DFT results

Task: estimate the r²SCAN result for rhombohedral CdZnSSe [R3m].
Answer: lattice constant a 4.044 Å and lattice constant c 40.59 Å

When ZrSSe (P-3m1) is measured, the band gap is 1.46 eV (single crystal, n-type, approximate).
Q: What does rSCAN give for a sheet of ZrSSe [P-3m1] (4 layers)?
A: The calculated band gap is 0.76 eV.

Q: What does r²SCAN give for the neutral Ti vacancy (VTi) in rhombohedral Ti2CN [R-3m] (28-atom supercell, referenced to the pure elements)?
A: The defect formation energy is 5.76 eV.

Task: estimate the GGA-PBEsol result for orthorhombic ordered NiGe0.5Si0.5(010) surface [Pmn21] (10.5 Å slab).
Answer: mean distance to the nearest neighbour 2.305 Å, distance between the film's outermost nuclei 9.653 Å and shortest distance between two atoms 2.247 Å